WMo2Si6 (C222), (001) surface, 6.6 Å film by DFT-LDA (remark: doubtful: it includes the strain energy of another functional's geometry) -> surface energy γ 2.45 J m⁻²
tetragonal In2Ga3PAs4 (I-4m2, #119), (100) facet, 4.1 Å thick film by PBE+D3(BJ) (remark: doubtful: it includes the strain energy of another functional's geometry) -> surface energy γ 0.65 J m⁻²
wolframite-type nickel tungsten oxide, (001) facet, 4.9 Å thick film by SevenNet-l3i5 (machine-learned potential) (remark: not the ground state) -> surface energy γ 1.09 J m⁻²
CaTa2O6 (P42/mnm), (100) surface, 9.8 Å film by DFT (PBE) -> surface energy γ 0.72 J m⁻²
rutile (titanium(IV) oxide), (110) facet, 6.4 Å thick film by SevenNet-l3i5 (machine-learned potential) -> surface energy γ 0.28 J m⁻² [measured: TiO2 (rutile, P42/mnm): mean surface energy = 2.2 J/m² (surface enthalpy)]
orthorhombic ordered NbAs0.5P0.5 (Imm2, #44), (100) facet, 8.5 Å thick film by DFT (PBE) -> surface energy γ 2.39 J m⁻²
tetragonal RuNiSi4 (ruthenium nickel silicide) (P4/mmm, #123), (101) facet, 12.8 Å thick film by r2SCAN meta-GGA (remark: doubtful: it includes the strain energy of another functional's geometry) -> surface energy γ 1.06 J m⁻²
orthorhombic ordered Hf0.5Zr0.5O2 (Cmmm, #65), (100) facet, 3.4 Å thick film by DFT (PBE) -> surface energy γ 2.01 J m⁻²
tetragonal PtS (platinous sulfide) (P42/mmc, #131), (101) facet, 9.2 Å thick film by RPBE (remark: doubtful: it includes the strain energy of another functional's geometry) -> surface energy γ 0.63 J m⁻²
TlSbSn2O6 (Amm2), (010) surface, 5.8 Å film by PET-OMat-S (machine-learned potential) -> surface energy γ 0.28 J m⁻²
hexagonal Rh-Co compound RhCo (P63/mmc, #194), (10-10) facet, 4.5 Å thick film by WC (remark: doubtful: it includes the strain energy of another functional's geometry) -> surface energy γ 2.45 J m⁻²
rhombohedral BiP (bismuth monophosphide) (R3m, #160), (11-20) facet, 12.2 Å thick film by PET-OMAD-S (machine-learned potential) -> surface energy γ 0.51 J m⁻²
tetragonal Sc3InAlN5 (scandium indium aluminum nitride) (I4mm, #107), (110) facet, 8.9 Å thick film by MS2 (remark: doubtful: it includes the strain energy of another functional's geometry) -> surface energy γ 1.07 J m⁻²
GaAl4P5 (R3m), (11-20) surface, 7.7 Å film by PBEsol+D3 (remark: doubtful: it includes the strain energy of another functional's geometry) -> surface energy γ 1.17 J m⁻²
rhombohedral Nd-Y compound NdY (R-3m, #166), (11-20) facet, 3.6 Å thick film by DFT (PBE) (remark: not the ground state) -> surface energy γ 0.96 J m⁻²
monoclinic InGaO3 (C2/m, #12), (001) facet, 5.9 Å thick film by DFT (PBEsol) -> surface energy γ 1.22 J m⁻²
Ga2AlP2As (P3m1), (11-20) surface, 3.9 Å film by DFT (PBE) -> surface energy γ 0.56 J m⁻²
rhombohedral SnGeSeTe (R3m, #160), (11-20) facet, 8.4 Å thick film by DFT (PBE) (remark: doubtful: it includes the strain energy of another functional's geometry) -> surface energy γ 0.18 J m⁻²
tetragonal Ti-Cu compound TiCu (P4/mmm, #123), (110) facet, 7.4 Å thick film by DFT-LDA -> surface energy γ 2.11 J m⁻²
orthorhombic Ni-Cu compound NiCu3 (Pmmm, #47), (110) facet, 8.2 Å thick film by EAM (force field) -> surface energy γ 2.19 J m⁻²
rhombohedral InGaAsSb (R3m, #160), (11-20) facet, 8.5 Å thick film by WC (remark: doubtful: it includes the strain energy of another functional's geometry) -> surface energy γ 0.38 J m⁻²
orthorhombic Co-Ni compound CoNi (Pmmn, #59), (001) facet, 17.1 Å thick film by DFT (PBEsol) -> surface energy γ 3.50 J m⁻²
cubic Co-Ti compound CoTi (Pm-3m, #221), (110) facet, 16.6 Å thick film by DFT (PBEsol) -> surface energy γ 1.98 J m⁻²
orthorhombic Ta-W compound TaW (Cmme, #67), (110) facet, 9.2 Å thick film by EAM (force field) -> surface energy γ 2.63 J m⁻²